Simulation summary

initially bare Si(100), with buckled dimers (p(2×2)), after adding 13.5 F per nm², one impact of a neutral 50 eV Ar atom, incident along the normal, on a line that passes 1.99 Å from F 0.9 Å above the top and 1.23 Å from F 0.2 Å below the top, slab at 0 K; RPBE on r2SCAN geometries (remark: not checked against measurements; a longer run might end differently; one trajectory, not a mean); energy of the relaxed slab containing the Ar, plus the ejecta at rest, minus that of the untouched slab and the free projectile: 4.78 eV
bare (0001) surface of α-quartz SiO₂, closed by siloxane bridges, one impact of a neutral 50 eV Ar atom, normal incidence, impact parameter 1.66 Å to a topmost O and 1.59 Å to a second O 0.2 Å below the top, T = 0 K; r2SCAN+rVV10 on r2SCAN geometries (remark: not checked against measurements; a longer run might end differently; one trajectory, not a mean); energy of the relaxed slab containing the Ar, plus the ejecta at rest, minus that of the untouched slab and the free projectile: 1.96 eV